DFT results

N on O's site with added H near the interface of amorphous Al2O3 on β-Ga2O3(-201), 3.3 Å into the β-Ga2O3 from interface 1
functional: TASK
remark: one site in one model; shallow levels aren't counted; the passivant doesn't stay bonded at the defect; includes a wider rearrangement of the stack; a charge that is stable in HSE06 wasn't tried in r2SCAN; its depth differs with its charge
thermodynamically stable charge state with Fermi level at the valence band edge of β-Ga₂O₃: 5 e
equilibrium charge state for E_F at E_C of β-Ga₂O₃: 0.00 e